triclinic Na2NiVS4 (space group P-1) was studied in DFT (r2SCAN), where its electrons per atom (filled shells, Ni 3d) equals 8.6, its band centre from the valence band top (filled shells, Ni 3d) equals -2.27 eV, its electrons per atom (filled shells, V 3d) equals 3.8, its band centre from the valence band top (filled shells, V 3d) equals -3.15 eV, its electrons per atom (filled shells, S 3p) equals 4.7 and its band centre from the valence band top (filled shells, S 3p) equals -3.33 eV.

tetragonal LaPt3Ge (space group I4mm) was studied in DFT (r2SCAN), where its volume equals 19.2 Å³ per atom.